crystal  system  theory  calculated band gap [eV]
SnPtTe4  (110) film, about 11 Å thick ({100} on the underlying cubic axes), with Hf for the outermost Pt  HSE06 hybrid DFT  0.54